Computed values

NiSi (Pnma), randomly placed Ni atoms on Si sites, 12.0 per 100 lattice sites, or 24% of the Si sites, atoms at rest, averaged over directions | r²SCAN + Kubo-Greenwood on PBEsol geometries (remark: not checked against measurements; the lattice partly rebuilt itself on relaxing; a cell changed shape, which a film might not allow) | electrical resistivity in the T → 0 limit: 84.5 uOhm cm | residual resistivity per unit defect concentration: 7.1 μΩ cm per % of sites
amorphous phase of NiAl, prepared by melt quenching, static atoms | PBEsol + Kubo-Greenwood (remark: the same calculation in r2SCAN missed its lab check on glasses; a learned potential made the glass) | resistivity at 0 K: 89.7 uOhm cm
Ru1 Si1 (Pm-3m), random distribution of ruthenium vacancies, 11.8 defects per 100 lattice sites, i.e. 24% of the Ru sublattice, static lattice, directionally averaged | PBEsol + Kubo-Greenwood (remark: not checked against measurements; over 15% unsure, as the sampled cells differ) | electrical resistivity in the T → 0 limit: 106 uOhm cm | residual resistivity per unit defect concentration: 9.0 μΩ cm per % of sites
Mo1 Si2 (I4/mmm), randomly located nitrogen interstitial defects (N_i), c = 3.2/100 per lattice site, no phonons, direction-averaged | r²SCAN + Kubo-Greenwood on PBEsol geometries (remark: not checked against measurements; over 15% unsure, as the sampled cells differ; the extrapolation to zero broadening is over 20% unsure; the cells have too few levels near the Fermi level for a sure extrapolation; the host has few or slow carriers, so it may be off severalfold) | electrical resistivity in the T → 0 limit: 156 uOhm cm | residual resistivity per unit defect concentration: 49 μΩ cm per % of sites